Simulation summary

orthorhombic K$_{4}$Li$_{3}$NaS$_{2}$Se$_{2}$ (Fmm2, No. 42) / PET-OMAD-S (machine-learned potential) / transverse speed of sound in a polycrystal 2.477 km/s / elastic Debye temperature 285.6 K
monoclinic O$_{3}$SnTi (P2$_{1}$/m, No. 11) / LDA+U / hole mass (harmonic mean over directions) 1.253 m_e
monoclinic MoS$_{2}$Te$_{6}$Ti$_{2}$W (Cm, No. 8) / r2SCAN+rVV10 / density 6.761 g/cm³ / mean distance to the nearest neighbour 2.635 Å / lattice constant a 27.93 Å / lattice constant b 3.543 Å / lattice constant c 6.133 Å / β of the conventional cell 102.7 °
orthorhombic B$_{2}$C$_{2}$Mg (Pnnm, No. 58) / HSE06 / theoretical band gap 2.26 eV
monoclinic sodium ozonide (P2$_{1}$, No. 4) / HSE06 (remark: doubtful: it relaxed to a cell whose proportions differ from the given one's by over 8%) / theoretical band gap 0.00 eV
monoclinic Br$_{2}$ClHRb$_{4}$ (P2/m, No. 10), -3% [001] uniaxial strain, lateral dimensions fixed / r2SCAN / lowest optical phonon at the zone centre (negative if imaginary) 32.29 cm⁻¹
tetragonal Al$_{2}$NiRu (I-4m2, No. 119) / HSE06 / density of states within about 0.2 eV of the Fermi level 0.484 states/eV per atom / mean Fermi velocity 3.014 10⁵ m/s
TiAl3 (P63/mmc) / PBEsol / density of states within about 0.2 eV of the Fermi level 0.618 states/eV per atom
monoclinic ordered Ba$_{0.5}$Ca$_{0.5}$N$_{6}$ (Pm, No. 6) / r2SCAN / theoretical band gap 4.14 eV
trigonal BaCaLi$_{2}$Sb$_{2}$ (P-3m1, No. 164) / RS-DDH / theoretical band gap 0.90 eV
monoclinic Al$_{3}$As$_{4}$GaIn$_{2}$Sb$_{2}$ (Cm, No. 8) / WC (remark: doubtful: it includes the strain energy of another functional's geometry) / energy of mixing from In3Al3As4Sb2 and Ga3Al3As4Sb2 in the Cm structure 17.63 meV/atom
tetragonal LaNb$_{2}$Ru$_{3}$ (P4/mmm, No. 123), under biaxial strain of +2.4% in the (100) plane / r2SCAN+SOC / theoretical band gap 0.00 eV